{"compound": "HfZrO₄ (hafnium zirconium oxide)", "space_group": "Pc, no. 7", "system": "(Ti_Hf–Hᵢ) defect complex, polar orthorhombic phase, Hf and Zr in alternate (001) planes, charge -3, spin 1, about C1 symmetry, nucleus: H with 1 Hf at 1.97 Å, 1 Zr at 1.97 Å and 2 O at 2.15 to 2.17 Å, part of the defect, 2.64 Å from the atom with the most spin", "method": "PBEsol on HSE06 geometries", "¹H Fermi contact coupling [MHz]": -1.57, "¹H anisotropic hyperfine constant b (A∥ = a + 2b) [MHz]": 3.66, "spin density integrated over the atom's Voronoi cell [electrons]": 0.022}
{"compound": "clean anatase TiO₂ (101) surface", "system": "reaction Ti(NMe2)3* → Ti(NMe2)2* + NMe2* (further dissociation; following Ti(NMe2)4 → Ti(NMe2)3* + NMe2*; the grafted Ti is bonded to three O of the surface), simulation box cross-sectional area: 1.16 nm2", "method": "r2SCAN+rVV10", "E_HOMO (slab, vs. vacuum, before reaction) [eV]": -4.89, "E_LUMO − E_vac of the slab before reaction [eV]": -3.54, "change in outward dipole moment per cell from the initial surface to the transition state [e Å]": -0.10}
{"compound": "polar orthorhombic (Pca21) ZrO₂ with Er on 6.25% of the cation sites and compensating vacancies on 1.56% of the O sites", "system": "(001) epitaxial film, biaxial strain of +2%, alloy modelled by one Zr₃₀Er₂O₆₃ SQS, spatially uniform switching by oxygen transit through the metal planes, via Pbcm", "method": "HSE06 on r2SCAN+rVV10 geometries", "remark": "4f levels left out", "calculated band gap Eg (at the transition state) [eV]": 4.41}
{"compound": "reaction 4/3 Al(CH3CH(CH2)CH3)3(g) + 1/2 [RhCl(CO)2]2(g) → RhAl(s) + 1/3 AlCl3(g) + 4 CH3C(CH2)CH3(g) + 2 CO(g) + 2 H2(g)", "method": "rev-vdW-DF2", "remark": "this method missed its lab check, putting depositions too far uphill", "electronic energy of reaction [eV]": 1.29, "Gibbs free energy change at 200 °C for gaseous reactants and products each at 1 bar [eV]": -3.87, "Gibbs free energy change at 300 °C for gaseous reactants and products each at 1 bar [eV]": -4.80, "Gibbs free energy change at 400 °C for gaseous reactants and products each at 1 bar [eV]": -5.73}
{"compound": "the reaction SiI2OCH(CH3)2* → SiIOCH(CH3)2* + I* on Si/Ti-terminated Ti5Si3(0001)", "method": "RPBE//rev-vdW-DF2", "remark": "not checked against measurements; the program warned about an electronic state", "reaction energy at infinite separation of the adsorbed species [eV]": -1.26}
{"compound": "non-crystalline HfAl₂O₅", "system": "one N2 molecule, at one cell's bottleneck, in a ring of 3 Al, 2 Hf and 5 O atoms, centred 1.62 Å from the nearest atom of the undisturbed glass, closest contact N to O 2.20 Å, at the transition state", "method": "r2SCAN+rVV10", "remark": "a learned potential made the glass; bonds of the glass change; for the intact gas, which may also react with the glass", "total Bader charge of the molecule [e]": -0.27, "molecular bond length d [angstrom]": 1.131, "maximum displacement magnitude among the glass matrix atoms [angstrom]": 0.77, "strain energy of the glass network [eV]": 1.82}
{"compound": "TiSi₂(001) (Strukturbericht C54, clean surface)", "system": "C atom (bonded to 2 H and 2 C; one of 2 alike) of intact adsorbed BuSH, adsorbed at an areal density of 0.64/nm²", "method": "r2SCAN ΔSCF on r2SCAN+rVV10 geometries", "remark": "not checked against measurements; the thin slab distorts; the surface is metastable, as it has a lower form; the hole is probably overscreened in this small cell", "core-level C 1s binding-energy shift (relative to C bonded to 2 H and 2 C in gaseous BuSH, the lower in binding energy of 2 such, after adding the adsorbate-free surface's work function) [eV]": -1.11, "initial-state part of the C 1s shift (relative to C bonded to 2 H and 2 C in gaseous BuSH, the lower in binding energy of 2 such, after adding the adsorbate-free surface's work function) [eV]": 0.82, "final-state (screening) part of the C 1s shift (relative to C bonded to 2 H and 2 C in gaseous BuSH, the lower in binding energy of 2 such, after adding the adsorbate-free surface's work function) [eV]": -1.93}
{"compound": "TaN", "space_group": "P-6m2", "system": "cleavage through a sheet of Pd on Ta sites in the (10-10) plane, WC-type structure, 2.95 Pd per nm² or 1 per 4 primitive cells of the plane, neutral cell, cut between atomic planes 1.70 Å apart, with N outermost on one side and Ta on the other", "method": "r²SCAN", "remark": "r2SCAN probably overstates the clean faces' magnetism", "decohesion stress at 0.25 Å opening without atomic relaxation [GPa]": 34.8, "decohesion stress at 0.45 Å opening without atomic relaxation [GPa]": 42.6, "decohesion stress at 0.5 Å opening without atomic relaxation [GPa]": 42.9, "decohesion stress at 0.65 Å opening without atomic relaxation [GPa]": 41.1, "decohesion stress at 0.9 Å opening without atomic relaxation [GPa]": 33.3, "decohesion stress at 1.4 Å opening without atomic relaxation [GPa]": 10.2}
{"compound": "bare amorphous HfO₂ substrate", "system": "C atom (in C2H5S; bonded to 2 H, C and S) of reacted EtSH (split into C2H5S (on Hf) and H (on O)), adsorbed at an areal density of 0.84/nm²", "method": "r2SCAN ΔSCF on r2SCAN+rVV10 geometries", "remark": "its lab check passed, but had no case like this; one small patch, and a learned potential made the glass; other products may be lower", "C 1s core-level binding energy (CLBE, from the surface's pre-adsorption vacuum level, aligned to one measured peak) [eV]": 289.84}
{"compound": "otherwise uncovered germanium (001) surface with 2×1 periodicity", "system": "reaction AsH2* → AsH* + H* (decomposition of an adsorbed fragment; the group's H moves to a surface Ge atom that is bonded to its site, and its As atom bonds to a surface Ge atom that is bonded to its site) at neighbouring atoms of two dimers in one row (Ge-AsH2 and Ge-H), slab model with a 2.56 nm² lateral cell", "method": "transition-state theory on rev-vdW-DF2//r2SCAN+rVV10", "remark": "r2SCAN+rVV10 missed its lab check on barriers", "log10[k(300 °C)/s⁻¹]": 8.4, "log10[k(400 °C)/s⁻¹]": 9.0, "log10[k(500 °C)/s⁻¹]": 9.4}
{"compound": "the aqueous cleavage of the Ge-O bond of GeF3-OSi(OH)3 (a cluster model of a silicate of Ge) by HCl", "system": "3 further explicit waters, etchant at 1 mol/L, its parts already together, associative path", "method": "r2SCAN-D4/SMD//B3LYP-D4", "remark": "this method missed its lab check", "Gibbs energy of activation at 25 °C taken as the largest increase from the reactants or any preceding minimum [kJ/mol]": 28.1, "log10 k (Eyring, per bond, k in s⁻¹, 25 °C, 1 M preassociated etchant)": 7.9}
{"compound": "cubic Y₂O₃", "space_group": "Ia3̄, no. 206", "system": "point defect Coᵢ", "method": "HSE", "remark": "a lower state may be missing; less sure for a partly filled d or f shell; a charge may not be stable; the host's gap may be too narrow; this method missed its lab check", "E(1+/0) - E_VBM [eV]": 5.06, "donor ionization energy (1+/0) [eV]": 0.60, "acceptor ionization energy (0/1-) [eV]": 5.07, "E_CBM - E(0/1-) [eV]": 0.58}
{"compound": "alpha-quartz SiO₂", "space_group": "P3₂21, no. 154", "system": "(Ge_Si–Hᵢ) defect complex, spin magnetic moments of 0 and 1 μB in charge states +1 and 0, respectively", "method": "HISS + one-dimensional multiphonon theory with HSE06 coupling", "remark": "it has rearranged away from the named sites; one charge is never the lowest (negative U); one vibration describes it poorly; other routes probably dominate; near or past the s-wave limit, so it only shows fast capture; such values missed their lab check badly, and real capture can be far faster", "electron capture cross-section σn at 300 K via direct multiphonon emission, defect charge q = +1 before capture [cm²]": 2.6e-12}
{"compound": "4H-SiC(000-1), with one H on each top C atom", "system": "etch step H(g) → H (on the site's own C), with the surface's Si-C (the named bond) parted, which frees CH4 (the first reaction of H• near the C-Si back bond of (*Si)CH3; once the site has reacted with 2 H2), 0.98 nm² cell", "method": "r2SCAN+rVV10", "remark": "on the hexagonally stacked one of this polytype's two terraces; charges from the smooth valence density", "partial charge (Bader) on the reacting carbon at the transition state [e]": -0.39, "partial charge (Bader) on the reacting hydrogen at the transition state [e]": -0.12}
{"compound": "β-Si₃N₄(0001) surface with 6.0 NH₂ and 6.0 NH groups per nm²", "system": "surface N atom (bonded to H and Si, and to V of the adsorbate; donating an H bond to N; level with the adsorbate-free surface's top heavy atom) beside the adsorbed product of the step N-H* + VOCl3 → N-VOCl2* + HCl, adsorbed at an areal density of 0.67/nm²", "method": "r2SCAN on r2SCAN+rVV10 geometries", "remark": "the product may have lower forms", "ground-state QTAIM charge of N [e]": -1.55}
{"compound": "non-crystalline Zr₂Al₂O₇", "system": "one Ar atom, at one cell's bottleneck, in a ring of 4 Al, 1 Zr and 5 O atoms, centred 1.76 Å from the nearest atom of the undisturbed glass, closest contact Ar to O 2.34 Å", "method": "transition-state theory on r2SCAN+rVV10", "remark": "not checked against measurements; a learned potential made the glass; bonds of the glass change; a lower path may be missing; uncertain by an order of magnitude or more; a real film may be far more permeable", "base-10 logarithm of the gas permeability of that cell in mol/(m·s·Pa) at 25 °C in the dilute limit": -108.6, "base-10 logarithm of the gas permeability of that cell in mol/(m·s·Pa) at 200 °C in the dilute limit": -73.8, "base-10 logarithm of the gas permeability of that cell in mol/(m·s·Pa) at 400 °C in the dilute limit": -56.2}